First-principles data

Q: What does r2SCAN+rVV10 give for a substrate-free Hf0.5Zr0.5O2 film 5 cation layers thick, cut parallel to the (-101) plane of the monoclinic P21/c crystal (interleaved Hf and Zr atomic planes, adsorbate-free) (remark: not checked against measurements; the k-mesh can miss a band edge)?
A: The ionization energy of the surface with the higher vacuum level is 6.86 eV, the ionization energy (IE) on the side with the lower vacuum energy is 6.81 eV, the χ (face with higher E_vac) is 2.60 eV, the electron affinity Eea of the termination with the lower vacuum energy is 2.55 eV and the calculated bandgap (counting any surface states) is 4.26 eV.

Task: estimate the one-shot HSE06 on r2SCAN+rVV10 orbitals and geometries result for a free-standing (101) slab of polar orthorhombic (Pca21) ZrO2 with 8 cation layers (polar along c, both faces bare) (remark: not checked against measurements; it may have no barrier to the lower form; only metastable; the k-mesh can miss a band edge).
Answer: ionization potential of the positively poled surface 5.70 eV, ionisation potential at the negatively polarised face 7.38 eV, electron affinity of the positive polar surface 1.86 eV, EA of the negatively polarized surface 3.54 eV and calculated bandgap (counting any surface states) 3.84 eV

Q: What does one-shot HSE06 on r2SCAN+rVV10 orbitals and geometries give for a freestanding HfO2 membrane with (112) faces and 8 cation layers, derived from the tetragonal P42/nmc polymorph (bare surfaces, 1 × 2 lateral supercell, indices for lattice parameters 3.6, 3.6 and 5.2 Å) (remark: this method missed its lab check; it may have no barrier to the lower form; only metastable; the k-mesh can miss a band edge)?
A: The ionization energy (IE) from the bulk VBM to the mean vacuum level of the two faces is 7.91 eV.